Compound; System; Method; Remark; ⁶¹Ni quadrupole coupling constant [MHz]
monoclinic ZrO2; Ni_Zr defect, charge +1, spin 1/2, about C1 symmetry, nucleus: Ni with 6 O at 1.84 to 2.05 Å, part of the defect, 1.93 Å from the atom with the most spin; r2SCAN on HSE06 geometries; "not checked against measurements; a lower, rearranged state exists"; -10.9